| Compound | Space group | Case | Theory | Result |
|---|---|---|---|---|
| L12 SnPd3 | Pm-3m | -3% biaxial strain in the (001) plane, other dimensions held | HSE06 | E(ε) − E(0) 32.30 meV per atom; ⟨σ∥⟩ (tension positive) -12.50 GPa |
| C4H16Cl6N2Pt | Immm | -2.4% uniaxial strain along [100] | r2SCAN+rVV10 | E(ε) − E(0) 0.541 meV per atom; uniaxial stress (+ tensile, − compressive) -0.580 GPa |
| zinc selenogallate | Fd-3m | -4.5% uniaxial strain along [110], other dimensions held | r2SCAN | E(ε) − E(0) 19.84 meV per atom; uniaxial stress (+ tensile, − compressive) -6.668 GPa |
| argyrodite Li6PO5Br | - | +0.5% biaxial strain in the (001) plane | PBEsol | E(ε) − E(0) 0.074 meV per atom; ⟨σ∥⟩ (tension positive) 0.555 GPa |